Simulation summary

Q: What does r²SCAN give for PtCo7 (space group Fm-3m, #225)?
A: The shear modulus is 100 GPa, the Young's modulus is 259 GPa, the Poisson ratio is 0.29, the density is 10.9 g/cm³, the hydrostatic bulk modulus is 209 GPa and the universal anisotropy index is 1.2.

Q: What does r2SCAN+rVV10 give for SnZrS4 (space group C2/m, #12)?
A: The shear modulus is 21.0 GPa, the Young's modulus is 52.3 GPa, the Poisson ratio is 0.25, the density is 4.04 g/cm³, the hydrostatic bulk modulus is 26.2 GPa and the universal anisotropy index is 4.7.

Q: What does r2SCAN+U+rVV10 give for CsWBr6 (space group R3m)?
A: The shear modulus is 2.8 GPa, the Young's modulus is 7.9 GPa, the Poisson ratio is 0.38, the density is 4.52 g/cm³, the hydrostatic bulk modulus is 11.1 GPa and the universal anisotropy index is 8.2.

Task: estimate the r²SCAN result for CuCaSb (space group P6_3/mmc, #194).
Answer: shear modulus 39.3 GPa, Young's modulus 96.2 GPa, Poisson ratio 0.22, density 5.34 g/cm³, hydrostatic bulk modulus 53.5 GPa and universal anisotropy index 0.60

Task: estimate the r²SCAN result for LiYbSb (space group Pnma).
Answer: shear modulus 31.8 GPa, Young's modulus 75.3 GPa, Poisson ratio 0.19, density 7.06 g/cm³, hydrostatic bulk modulus 38.5 GPa and universal anisotropy index 0.53

Q: What does r²SCAN give for AlCrVC (space group P-3m1, #164)?
A: The shear modulus is 130 GPa, the Young's modulus is 308 GPa, the Poisson ratio is 0.18, the density is 5.08 g/cm³, the hydrostatic bulk modulus is 162 GPa and the universal anisotropy index is 0.02.
Measurements on AlCrVC (MAX 211, P63/mmc) find a bulk modulus of 219 GPa (anvil cell compression).

Q: What does r²SCAN give for BaTeF6 (space group P21/c)?
A: The shear modulus is 18.5 GPa, the Young's modulus is 47.0 GPa, the Poisson ratio is 0.27, the density is 4.98 g/cm³, the hydrostatic bulk modulus is 33.7 GPa and the universal anisotropy index is 0.44.

Q: What does r2SCAN+rVV10 give for Ba6AsSe3S2 (space group C2/m, #12)?
A: The shear modulus is 19.7 GPa, the Young's modulus is 51.0 GPa, the Poisson ratio is 0.29, the density is 4.71 g/cm³, the hydrostatic bulk modulus is 40.6 GPa and the universal anisotropy index is 1.1.

Q: What does r²SCAN give for Hf3Ni2Cu4 (space group P-62m)?
A: The shear modulus is 55.0 GPa, the Young's modulus is 148 GPa, the Poisson ratio is 0.35, the density is 11.5 g/cm³, the hydrostatic bulk modulus is 160 GPa and the universal anisotropy index is 0.45.

Task: estimate the r²SCAN result for Sn2Co4YGe4 (space group I-42m, #121).
Answer: shear modulus 67.0 GPa, Young's modulus 172 GPa, Poisson ratio 0.28, density 7.92 g/cm³, hydrostatic bulk modulus 133 GPa and universal anisotropy index 0.54

Q: What does r²SCAN give for Rh4MgLa2As3 (space group P-4m2, #115)?
A: The shear modulus is 42.1 GPa, the Young's modulus is 114 GPa, the Poisson ratio is 0.35, the density is 8.35 g/cm³, the hydrostatic bulk modulus is 130 GPa and the universal anisotropy index is 1.9.

Q: What does r²SCAN give for Ca4SrS5 (space group C2/m, #12)?
A: The shear modulus is 40.9 GPa, the Young's modulus is 99.7 GPa, the Poisson ratio is 0.22, the density is 2.83 g/cm³, the hydrostatic bulk modulus is 59.1 GPa and the universal anisotropy index is 0.26.

Task: estimate the r²SCAN result for Mn6CaP4 (space group P-6m2, #187).
Answer: shear modulus 64.6 GPa, Young's modulus 145 GPa, Poisson ratio 0.12, density 5.09 g/cm³, hydrostatic bulk modulus 64.5 GPa and universal anisotropy index 0.08

Task: estimate the r²SCAN result for AlAuTi (space group P6_3/mmc, #194).
Answer: shear modulus 62.6 GPa, Young's modulus 163 GPa, Poisson ratio 0.30, density 9.19 g/cm³, hydrostatic bulk modulus 135 GPa and universal anisotropy index 0.12

Task: estimate the r2SCAN+U result for Au2CoF8 (space group P2_1/c, #14).
Answer: shear modulus 15.5 GPa, Young's modulus 39.1 GPa, Poisson ratio 0.26, density 6.52 g/cm³, hydrostatic bulk modulus 25.7 GPa and universal anisotropy index 1.4

Task: estimate the r²SCAN result for Cu3SrBa2F14 (space group C2/c, #15).
Answer: shear modulus 27.7 GPa, Young's modulus 73.2 GPa, Poisson ratio 0.32, density 5.01 g/cm³, hydrostatic bulk modulus 67.2 GPa and universal anisotropy index 0.09

Task: estimate the r2SCAN+U result for nickel metaborate (space group C2/c, #15).
Answer: shear modulus 125 GPa, Young's modulus 313 GPa, Poisson ratio 0.25, density 4.46 g/cm³, hydrostatic bulk modulus 207 GPa and universal anisotropy index 0.39

Task: estimate the r2SCAN+rVV10 result for MgInGaTe4 (space group I-4).
Answer: shear modulus 16.4 GPa, Young's modulus 41.6 GPa, Poisson ratio 0.27, density 5.12 g/cm³, hydrostatic bulk modulus 30.2 GPa and universal anisotropy index 0.92

Q: What does r²SCAN give for NpNa5O6 (space group C2/m, #12)?
A: The shear modulus is 38.8 GPa, the Young's modulus is 95.8 GPa, the Poisson ratio is 0.23, the density is 4.83 g/cm³, the hydrostatic bulk modulus is 59.7 GPa and the universal anisotropy index is 0.19.

Task: estimate the r2SCAN+rVV10 result for SrBa3S4 (space group Cmmm, #65).
Answer: shear modulus 28.3 GPa, Young's modulus 71.0 GPa, Poisson ratio 0.25, density 4.16 g/cm³, hydrostatic bulk modulus 48.2 GPa and universal anisotropy index 0.87

Task: estimate the r²SCAN result for SmPtGe (space group Pnma).
Answer: shear modulus 56.9 GPa, Young's modulus 148 GPa, Poisson ratio 0.30, density 11.5 g/cm³, hydrostatic bulk modulus 121 GPa and universal anisotropy index 0.26

Q: What does r²SCAN give for Ba3Sc2WO9 (space group P-3m1)?
A: The shear modulus is 89.9 GPa, the Young's modulus is 223 GPa, the Poisson ratio is 0.24, the density is 6.56 g/cm³, the hydrostatic bulk modulus is 143 GPa and the universal anisotropy index is 0.01.

Q: What does r²SCAN give for Ta2Ru6B (space group Fm-3m)?
A: The shear modulus is 149 GPa, the Young's modulus is 383 GPa, the Poisson ratio is 0.29, the density is 13.2 g/cm³, the hydrostatic bulk modulus is 301 GPa and the universal anisotropy index is 0.29.

Q: What does r²SCAN give for IrRh2Ge4 (space group C2/m, #12)?
A: The shear modulus is 57.9 GPa, the Young's modulus is 152 GPa, the Poisson ratio is 0.31, the density is 9.43 g/cm³, the hydrostatic bulk modulus is 131 GPa and the universal anisotropy index is 1.0.

Q: What does r²SCAN give for Co3Ce2Ge5 (space group Ibam, #72)?
A: The shear modulus is 67.5 GPa, the Young's modulus is 167 GPa, the Poisson ratio is 0.24, the density is 8.14 g/cm³, the hydrostatic bulk modulus is 107 GPa and the universal anisotropy index is 0.20.

Task: estimate the r²SCAN result for Zn12Tm (space group I4/mmm, #139).
Answer: shear modulus 62.0 GPa, Young's modulus 153 GPa, Poisson ratio 0.24, density 8.16 g/cm³, hydrostatic bulk modulus 96.6 GPa and universal anisotropy index 0.17

Task: estimate the r²SCAN result for PdCo6Sc12 (space group Im-3, #204).
Answer: shear modulus 22.0 GPa, Young's modulus 60.1 GPa, Poisson ratio 0.37, density 4.70 g/cm³, hydrostatic bulk modulus 76.0 GPa and universal anisotropy index 1.8

Task: estimate the r²SCAN result for ScMgZn2 (space group Fm-3m).
Answer: shear modulus 49.5 GPa, Young's modulus 121 GPa, Poisson ratio 0.22, density 4.76 g/cm³, hydrostatic bulk modulus 73.4 GPa and universal anisotropy index 1.2

Q: What does r2SCAN+rVV10 give for SnCuBaSb (space group Cmcm, #63)?
A: The shear modulus is 27.8 GPa, the Young's modulus is 71.3 GPa, the Poisson ratio is 0.28, the density is 6.79 g/cm³, the hydrostatic bulk modulus is 54.2 GPa and the universal anisotropy index is 0.23.

Task: estimate the r²SCAN result for LiYC2N4 (space group Pbcn, #60).
Answer: shear modulus 15.2 GPa, Young's modulus 40.5 GPa, Poisson ratio 0.33, density 2.78 g/cm³, hydrostatic bulk modulus 30.1 GPa and universal anisotropy index 7.9

Q: What does r²SCAN give for SrGa2B2O7 (space group Cmcm)?
A: The shear modulus is 39.2 GPa, the Young's modulus is 103 GPa, the Poisson ratio is 0.31, the density is 4.29 g/cm³, the hydrostatic bulk modulus is 89.4 GPa and the universal anisotropy index is 1.6.

Task: estimate the r²SCAN result for YNiCuAl (space group R3m).
Answer: shear modulus 43.6 GPa, Young's modulus 113 GPa, Poisson ratio 0.29, density 5.75 g/cm³, hydrostatic bulk modulus 85.6 GPa and universal anisotropy index 0.65